Computed values

Calculations on the vacancy–Nb complex (VO–NbHf) in m-HfO₂ (charge 0, spin 1/2, on the O site with 4 Hf at a mean 2.20 Å, about C1 symmetry, nucleus: Hf with 7 O at 2.04 to 2.24 Å, 3.4 Å from the atom with the most spin) with PBEsol on HSE06 geometries (remark: hardly checked against measurements for such a metal; the isotropic part lacks core polarization) yield a Hf-177 isotropic HFCC of 16.4 MHz and a ¹⁷⁷Hf dipolar HFC A_dip (A∥ = A_iso + 2A_dip) of 0.35 MHz.